cyclo[C(CHCH)CCCHCH]_ad + O_ad → cyclo[C(CHC)CCCHCH]_ad + OH_ad on the (10$\bar{1}$5) surface of Ru was studied in rev-vdW-DF2, where its C–H distance in the transition state, breaking bond equals 1.32 Å, its forming H-O bond distance at the TS equals 1.36 Å, its ν$_{imag}$ of the transition state (magnitude, slab frozen) equals 1453 1/cm, its q$_{ads}$(TS), net Bader charge equals -1.92 e and its ZPVE correction to the forward barrier height equals -0.15 eV. Within rev-vdW-DF2, the reaction Rh(chd)* → Rh(cyclo[CH2CHCHCHCHCH])* + H* on Rh(211) (chd: 1,3-cyclohexadiene) is found to have a C–H distance in the transition state, breaking bond of 1.46 Å, a ν$_{imag}$ of the transition state (magnitude, slab frozen) of 746 1/cm, a q$_{ads}$(TS), net Bader charge of 0.00 e and a ZPVE correction to the forward barrier height of -0.13 eV. Within rev-vdW-DF2, the reaction Ir(chd)* + O* → Ir(cyclo[CH2CHCHCHCHCH])* + OH* on Ir(111) (chd: 1,3-cyclohexadiene) is found to have a C–H distance in the transition state, breaking bond of 1.40 Å, a forming H-O bond distance at the TS of 1.21 Å, a ν$_{imag}$ of the transition state (magnitude, slab frozen) of 1323 1/cm, a q$_{ads}$(TS), net Bader charge of -0.35 e and a ZPVE correction to the forward barrier height of -0.18 eV. the reaction Mo(C6H6)2* → Mo(cyclo[CCHCHCHCHCH])(C6H6)* + H* on Mo(110) precovered with 4.6 NH per nm² (1.75 nm² surface supercell) was studied in rev-vdW-DF2, where its C–H distance in the transition state, breaking bond equals 1.65 Å, its ν$_{imag}$ of the transition state (magnitude, slab frozen) equals 959 1/cm, its q$_{ads}$(TS), net Bader charge equals -1.10 e and its ZPVE correction to the forward barrier height equals -0.18 eV. CH$_2$C* dissociation into CHC* and H* on the Si-terminated C49-TiSi$_2$(021) surface (a < c < b) was studied in rev-vdW-DF2, where its C–H distance in the transition state, breaking bond equals 1.60 Å, its ν$_{imag}$ of the transition state (magnitude, slab frozen) equals 969 1/cm, its q$_{ads}$(TS), net Bader charge equals -2.05 e and its ZPVE correction to the forward barrier height equals -0.15 eV. Within rev-vdW-DF2, surface decomposition of CH$_3$CH$_2$CH$_2$CH* to CH$_3$CH$_2$CH$_2$C* + H* on the Si termination of CoSi$_2$(111) is found to have a C–H distance in the transition state, breaking bond of 1.59 Å, a ν$_{imag}$ of the transition state (magnitude, slab frozen) of 767 1/cm, a q$_{ads}$(TS), net Bader charge of -0.91 e and a ZPVE correction to the forward barrier height of -0.16 eV. Within rev-vdW-DF2, surface decomposition of CH$_3$CH(CH$_3$)N* to CH$_3$C(CH$_3$)N* + H* on the Si termination of NiSi$_2$(111) is found to have a C–H distance in the transition state, breaking bond of 1.42 Å, a ν$_{imag}$ of the transition state (magnitude, slab frozen) of 822 1/cm, a q$_{ads}$(TS), net Bader charge of -1.19 e and a ZPVE correction to the forward barrier height of -0.19 eV. Within rev-vdW-DF2, CH$_2$CHCH* + O* -> CH$_2$CCH* + OH* on Cu (111) is found to have a C–H distance in the transition state, breaking bond of 1.30 Å, a forming H-O bond distance at the TS of 1.32 Å, a ν$_{imag}$ of the transition state (magnitude, slab frozen) of 1411 1/cm, a q$_{ads}$(TS), net Bader charge of -1.19 e and a ZPVE correction to the forward barrier height of -0.15 eV. the surface reaction CH$_3$C(CH)NCHCHNC(CH$_2$)CH$_3$_ads → CH$_3$C(CH)NCHCHNC(CH)CH$_3$_ads + H_ads on NiAl(110), Al/Ni termination was studied in rev-vdW-DF2, where its C–H distance in the transition state, breaking bond equals 1.70 Å, its ν$_{imag}$ of the transition state (magnitude, slab frozen) equals 806 1/cm, its q$_{ads}$(TS), net Bader charge equals -2.32 e and its ZPVE correction to the forward barrier height equals -0.10 eV. Within rev-vdW-DF2, the bond scission of adsorbed CH$_3$CHCHC that gives CH$_3$CCHC* and H* on nickel (111) is found to have a C–H distance in the transition state, breaking bond of 1.64 Å, a ν$_{imag}$ of the transition state (magnitude, slab frozen) of 920 1/cm, a q$_{ads}$(TS), net Bader charge of -0.61 e and a ZPVE correction to the forward barrier height of -0.15 eV. CH$_2$CHCH$_2$* dissociation to CH$_2$CCH$_2$* + H* on Ni-terminated δ-Ni$_2$Si(100) (cell axes ordered b < a < c) was studied in rev-vdW-DF2, where its C–H distance in the transition state, breaking bond equals 1.89 Å, its ν$_{imag}$ of the transition state (magnitude, slab frozen) equals 492 1/cm, its q$_{ads}$(TS), net Bader charge equals -0.66 e and its ZPVE correction to the forward barrier height equals -0.21 eV.